Compound & Symmetry & System & Method & Remark & Result \\
\hline
gray As & R-3m & -2% uniaxial strain along [1-100] & LDA & - & energy difference ΔE with respect to the unstrained lattice 2.327 meV atom⁻¹; uniaxial stress σ (positive in tension) -1.532 GPa \\
HfZr$_{4}$Zn & P4/mmm & biaxially strained by +1.5% in the (100) plane & PET-OMat-S (machine-learned potential) & - & energy difference ΔE with respect to the unstrained lattice 4.271 meV atom⁻¹; average in-plane normal stress (+ tensile, − compressive) 2.010 GPa \\
MgCd$_{3}$SSe$_{3}$ & P3m1 & -4.5% equibiaxial strain in (0001), other strain components zero & SevenNet-0 (machine-learned potential) & - & energy difference ΔE with respect to the unstrained lattice 40.20 meV atom⁻¹; average in-plane normal stress (+ tensile, − compressive) -5.474 GPa \\
Mg4SSe3 & Amm2 & +1.2% biaxial strain in the (001) plane & PET-OMAD-S (machine-learned potential) & - & energy difference ΔE with respect to the unstrained lattice 0.797 meV atom⁻¹; average in-plane normal stress (+ tensile, − compressive) 0.404 GPa \\
LaNiO3 & Imma & -4.5% biaxial strain in the (001) plane, other dimensions held & PET-OMat-S (machine-learned potential) & - & energy difference ΔE with respect to the unstrained lattice 54.16 meV atom⁻¹; average in-plane normal stress (+ tensile, − compressive) -18.62 GPa \\
Ag$_{2}$CoSnS$_{4}$ & I$\bar{4}$ & biaxially strained by +1% in the (001) plane & MACE-MPA-0 (machine-learned potential) & - & energy difference ΔE with respect to the unstrained lattice 0.607 meV atom⁻¹; average in-plane normal stress (+ tensile, − compressive) 0.425 GPa \\
A15 Mo3Al & Pm-3n & +1.5% biaxial strain in the (111) plane & PBEsol & - & energy difference ΔE with respect to the unstrained lattice 8.054 meV atom⁻¹; average in-plane normal stress (+ tensile, − compressive) 5.816 GPa \\
BaTa$_{2}$As$_{2}$O$_{11}$ & R$\bar{3}$m & +3% shear, axes [1$\bar{1}$00] and [11$\bar{2}$0] & r2SCAN & - & energy difference ΔE with respect to the unstrained lattice 2.590 meV atom⁻¹; τ 1.711 GPa \\
Ge4Sn4S2Te5Se & P2/m & -1.5% biaxial strain in the (001) plane & PET-OMAD-S (machine-learned potential) & - & energy difference ΔE with respect to the unstrained lattice 1.862 meV atom⁻¹; average in-plane normal stress (+ tensile, − compressive) -0.842 GPa \\
Ta5Cr4 & I4/mmm & -2% biaxial strain in the (110) plane & SevenNet-l3i5 (machine-learned potential) & - & energy difference ΔE with respect to the unstrained lattice 8.117 meV atom⁻¹; average in-plane normal stress (+ tensile, − compressive) -4.452 GPa \\
LaFe$_{4}$Al$_{8}$ & I4/mmm & biaxially strained by -1.5% in the (001) plane & PBEsol & - & energy difference ΔE with respect to the unstrained lattice 6.644 meV atom⁻¹; average in-plane normal stress (+ tensile, − compressive) -4.750 GPa \\
Pt$_{4}$Ni$_{5}$ & I4/mmm & biaxially strained by +1.6% in the (001) plane & SevenNet-l3i5 (machine-learned potential) & - & energy difference ΔE with respect to the unstrained lattice 4.521 meV atom⁻¹; average in-plane normal stress (+ tensile, − compressive) 3.380 GPa \\
In$_{6}$WO$_{12}$ & R$\bar{3}$ & biaxially strained by +1.5% in the (11$\bar{2}$0) plane & r2SCAN & - & energy difference ΔE with respect to the unstrained lattice 4.160 meV atom⁻¹; average in-plane normal stress (+ tensile, − compressive) 3.779 GPa \\
Ni8B3C & P422 & +2.4% biaxial strain in the (110) plane & SevenNet-l3i5 (machine-learned potential) & - & energy difference ΔE with respect to the unstrained lattice 11.15 meV atom⁻¹; average in-plane normal stress (+ tensile, − compressive) 8.169 GPa \\
MgCdSn4O6 & Pm & +1% biaxial strain in the (001) plane & r2SCAN+D3(BJ) & - & energy difference ΔE with respect to the unstrained lattice 0.417 meV atom⁻¹; average in-plane normal stress (+ tensile, − compressive) 0.526 GPa \\
Zr2NiS4 & Cm & -3% uniaxial strain along [010] & GFN1-xTB (tight binding) & doubtful: it relaxed to a cell whose proportions differ from the given one's by over 8% & energy difference ΔE with respect to the unstrained lattice 3.466 meV atom⁻¹; uniaxial stress σ (positive in tension) -1.843 GPa \\
Pt$_{2}$Al$_{3}$ & P$\bar{3}$m1 & -2.4% [0001] uniaxial strain & LDA & doubtful & energy difference ΔE with respect to the unstrained lattice 8.226 meV atom⁻¹ \\
PdSn$_{3}$ & Cmce & biaxially strained by +1% in the (100) plane & r2SCAN & doubtful & energy difference ΔE with respect to the unstrained lattice 2.145 meV atom⁻¹ \\
MnFe$_{4}$ & C2/m & biaxially strained by +3.6% in the (001) plane & MEAM (force field) & - & energy difference ΔE with respect to the unstrained lattice 28.91 meV atom⁻¹; average in-plane normal stress (+ tensile, − compressive) 10.19 GPa \\
Mo$_{8}$Cr & I4/mmm & biaxially strained by -2% in the (001) plane & PET-OMAD-S (machine-learned potential) & - & energy difference ΔE with respect to the unstrained lattice 17.41 meV atom⁻¹; average in-plane normal stress (+ tensile, − compressive) -9.596 GPa \\
Ti$_{2}$Sn & P6$_{3}$/mmc & biaxially strained by -2.4% in the (10$\bar{1}$0) plane & PET-OMat-S (machine-learned potential) & - & energy difference ΔE with respect to the unstrained lattice 14.35 meV atom⁻¹; average in-plane normal stress (+ tensile, − compressive) -5.397 GPa \\
Pb$_{5}$SnSe$_{6}$ & P$\bar{3}$m1 & biaxially strained by +3% in the (11$\bar{2}$0) plane & r2SCAN & - & energy difference ΔE with respect to the unstrained lattice 14.92 meV atom⁻¹; average in-plane normal stress (+ tensile, − compressive) 2.641 GPa \\
famatinite-type In$_{0.75}$Ga$_{0.25}$As & I$\bar{4}$2m & -1.5% [001] uniaxial strain & PET-OMat-S (machine-learned potential) & - & energy difference ΔE with respect to the unstrained lattice 0.888 meV atom⁻¹; uniaxial stress σ (positive in tension) -0.689 GPa \\
ε-bismuth sesquioxide & - & biaxially strained by -3.6% in the (001) plane & CHGNet 0.3.0 (machine-learned potential) & doubtful: it relaxed to a cell whose proportions differ from the given one's by over 8% & energy difference ΔE with respect to the unstrained lattice 10.10 meV atom⁻¹; average in-plane normal stress (+ tensile, − compressive) -2.297 GPa \\